Formula & Space group & System & Method & Remark & Result \\
\hline
BPSG with an atomic ratio B:P:Si = 3:2:14 (modeled as Si$_{28}$B$_{6}$P$_{4}$O$_{75}$) & - & reaction P-O + CH3OH → P-OCH3 + H-O of one molecule with one P-O bond, at one 1.58 Å bond picked for a low transition state, with the attacked P bonded to 4 O, and the leaving O to 1 P and 1 Si at an angle of 137° to the bond & r2SCAN on r2SCAN+rVV10 geometries & the same calculation in r2SCAN+rVV10 missed its lab check on reaction energies; the glass is a bond-switching model & ΔE$_{rxn}$ (vs. free molecule + empty glass, negative = favourable) -0.31 eV \\
amorphous Al$_{2}$O$_{3}$ on an amorphous SiO$_{2}$ substrate & - & O atom (bonded to 3 Al at 1.81 to 1.95 Å; 2.0 Å from the defect's centre; 3.0 Å into the amorphous Al2O3 from the interface) at an O vacancy (charge +2; 3.7 Å into the amorphous Al2O3 from the interface) in a stack & HSE & one small model of the interface; includes a wider rearrangement of the stack & ground-state O partial charge from intrinsic atomic orbitals -0.86 e \\
2×1-reconstructed Si(100) slab with both atoms of every dimer singly F-terminated & - & surface F atom (bonded to Zr of the adsorbate; 2.6 Å above the adsorbate-free surface's top heavy atom; one of 2 alike) beside reacted Zr(NMe2)4 (split into C4H12F2N2Zr (with F2 from the slab, with no bond to the surface) and 2 × C2H6N (on Si)), coverage 0.85 per nm² & r2SCAN ΔSCF on r2SCAN+rVV10 geometries & its lab check passed, but had no case like this; other products may be lower & F 1s core ionization energy (relative to the vacuum level of the surface with no adsorbate, calibrated using one experimental peak) 689.73 eV \\
O vacancy with added S near the amorphous SiO$_{2}$/amorphous InGaZnO$_{4}$ interface & - & 0.7 Å into the amorphous InGaZnO4 from interface 2 & TASK & one site in one model; the glass itself may hold the carrier; the same calculation in HSE06 missed its lab check & E(+2/0) − E$_{V}$, with E$_{V}$ of amorphous InGaZnO$_{4}$ 0.64 eV \\
tetragonal strontium titanium oxide & - & pair made of Mg at the Ti position and F at the O position, charge 0, spin 1/2, on the O site with 4 Sr and 2 Ti at a mean 2.49 Å, about C1 symmetry, nucleus: O with 2 Ti at 1.92 to 2.07 Å and 2 Sr at 2.62 to 2.72 Å, 2.57 Å from the atom with the most spin & PBEsol on HSE06 geometries & this charge is never the stable one; some of the distortion may be the host's own & isotropic ¹⁷O HFCC -9.30 MHz; anisotropic part b of the ¹⁷O hyperfine interaction (A∥ = a$_{iso}$ + 2b) -22.7 MHz; nuclear quadrupole coupling constant of ¹⁷O -2.21 MHz; spin density integrated over the atom's Voronoi cell 0.149 electrons \\
AuAl2 & Fm-3m & free-standing 0.96 nm diameter [100] nanowire, 24 atoms per repeat, as Al16Au8 & r²SCAN & - & average bond length change upon relaxation from the ideal cut -0.6 %; maximum internuclear distance across the wire 8.6 Å \\
amorphous In-Ga-Zn-O (In:Ga:Zn = 3:1:2) & - & O atom (bonded to 1 In, 1 Ga and 1 Zn; 3.26 Å from the defect) at interstitial H (charge -1; as a hydroxyl; nearest metals Zn at 2.4 Å, Zn at 2.5 Å, Ga at 2.9 Å, Ga at 3.2 Å and In at 3.3 Å) & r²SCAN & not checked against measurements; a learned potential made the glass; it may ionize in a larger cell; metals trap two of the electrons, and in HSE06 such forms are almost never as stable as charge +1; includes a lasting rearrangement of the glass; without the cell's charged background, about 0.2 eV higher per unit of positive charge; with the core hole its sign may differ & initial-state ΔBE(O 1s) vs. the O mean in the defect-free film -0.47 eV; O 1s binding energy shift in the initial-state approximation, relative to the same atom without the defect 0.02 eV \\
dissociation of adsorbed Mo(C$_{6}$H$_{6}$)$_{2}$ to adsorbed Mo(C$_{6}$H$_{6}$) and C$_{6}$H$_{6}$ on the Mo(110) surface with NH preadsorbed at a coverage of 9.1 nm⁻² & - & 1.75 nm² cell & r2SCAN+rVV10//rev-vdW-DF2 & the same calculation in rev-vdW-DF2 missed its lab check on clean surfaces' barriers; the layer has a lower arrangement that the search missed; the barrier may be too high, as the path starts above the reactants' lowest state; the saddle has no imaginary mode on a rigid slab; any barrier to entering the layer is left out; DFT didn't follow the whole path & saddle-point energy with respect to the gaseous reactant -0.47 eV \\
wurtzite AlN & P63mc & Ti on Al's site next to interstitial H, net spin 0 μB at charge 0 and 1 μB at charge -1 & DD-r2SCAN & - & acceptor ionization energy (-/0) 4.54 eV; charge-state transition level (-/0) under the CBM 2.11 eV \\
titanium & P6$_{3}$/mmc & sulfur on the titanium sublattice at the γ$_{us}$ configuration for (10$\bar{1}$0) slip by 1/3[$\bar{1}$2$\bar{1}$0] & PBEsol on r2SCAN geometries & not checked against measurements; a lower structure may be missing & E$_{seg}$ at the site nearest the fault plane, negative for binding -0.001 eV; segregation energy at the lowest-energy site near the fault (negative = bound) -0.479 eV \\
monoclinic gallia & - & pair made of Si at the Ga position and Fe at the Ga position, in its lowest form at each charge & r²SCAN & the supercell may bias an open shell's anisotropy; not checked against measurements & P$_{min}$ (q = +1, E$_{F}$ at VBM), lowest principal value of the elastic dipole tensor P$_{ij}$ (P > 0 for expansion) -4.7 eV; intermediate principal component of the defect elastic dipole in charge state +1, Fermi energy at the valence-band maximum, positive for a defect that expands the host -3.4 eV; largest principal value of the elastic dipole tensor in charge state +1 with the Fermi level at the VBM (positive for lattice expansion) -1.9 eV \\
Al at the coincidence interface of Ir(111) with Ti(0001) & - & one solute atom per 1.02 nm², matched at 16:13 surface cells, rotated by 13.9°, Ti strained by 2.7% and 2.7% & GGA-PBEsol & not checked against measurements; an idealized interface, with no sites tried inside the Ti; the interface's composition is only metastable; a lower structure may exist & min E$_{seg}$ vs. substitutional solute in bulk Ir (E$_{seg}$ < 0: segregation favored) -0.05 eV \\
CuAu-I ordered InGaAs2 & P-4m2 & S on As's site next to a vacancy of In, In and Ga in alternate (001) planes (the real alloy is mostly random), charge -2, atom: As with 2 Ga at 2.45 Å and 1 In at 2.61 Å, 2.2 Å from the defect & HSE06 ΔSCF on r2SCAN geometries & such values missed their lab check; one k-point can split like atoms by about 0.3 eV & ΔE$_{B}$(As 3d) relative to the perfect crystal -0.96 eV \\
Al-doped cubic ZnS (F-43m) with 6.25% of the Zn sites substituted (1.6×10²¹ cm⁻³) & - & periodic array of neutral dopants, at the undoped r2SCAN lattice, no spin-orbit coupling & TASK on r2SCAN geometries & not checked against measurements & rms electron–defect scattering matrix element of the dopant multiplied by supercell volume Ω, for q = 1.17 Å⁻¹ at 1.21 eV from the conduction band edge 16 eV Å³ \\
non-crystalline In-Zn oxide of metal composition In:Zn = 1:1 & - & Zn atom (bonded to 4 O at 1.97 to 1.99 Å), defect-free, quenched sample 7 & r2SCAN with semicore states & such values missed their lab check; a learned potential made the glass & ⁶⁷Zn quadrupolar coupling constant C_Q -16.7 MHz \\
YF$_{3}$ (bulk) & Pnma & etch reaction YF3(s) + 2 CH3OH(g) → YF(OCH3)2(g) + 2 HF(g) & ωB97M-V//r2SCAN+rVV10 & only r2SCAN+rVV10 has a lab check's verdict & ΔE$_{rxn}$ per atom removed (overall reaction) 5.94 eV \\